DFT results

Compound  Symmetry  Method  Signed inversion gap at the G0W0 level (negative when bands are inverted) [eV]  Energy margin of the topological classification (G0W0) [eV]
Bi2Ge2S5  P-3m1  G₀W₀@HSE06 with spin-orbit coupling  0.89  0.89